At the PBEsol on rescaled r2SCAN geometries level, interstitial Ar in WN (Pm-3m) (Ar takes a site of N and pushes that atom out, under 1 bar of Ar, if no compound forms) (remark: not checked against measurements; the lowest interstitial has a host atom off its site, which may take a high barrier to reach; in the undisturbed crystal it would dissolve less, bind to vacancies much more strongly and perhaps move faster; the small cell strains the interstitial, raising its energy) shows a common logarithm of the equilibrium Ar-to-host atom ratio in solid solution at 100 °C of -126.7, a common logarithm of the equilibrium Ar-to-host atom ratio in solid solution at 400 °C of -73.0 and a common logarithm of the equilibrium Ar-to-host atom ratio in solid solution at 800 °C of -48.0.